Calculated properties

DD-RSH-CAM run on CuAu-I AlGaAs2, interstitial tungsten, alloy with ordered site occupancies finished: nearest-neighbour distance dNN of W (neighbour: Ga), charge +3 = 2.71 Å, nearest-neighbour distance dNN of W (neighbour: Ga), charge +2 = 2.63 Å, nearest-neighbour distance dNN of W (neighbour: Ga), charge +1 = 2.58 Å, nearest-neighbour distance dNN of W (neighbour: Ga), charge 0 = 2.55 Å